Simulation summary

Rb2ZrBr3Cl3 [Fmm2, no. 42] by SevenNet-0 (machine-learned potential) → highest Γ-point phonon frequency of the simulation cell 287.3 1/cm
Nb2VAu [P4/mmm, no. 123], (110)-oriented surface, thickness t = 11.4 Å by DFT (r2SCAN) → surface energy σ 1.9 J/m2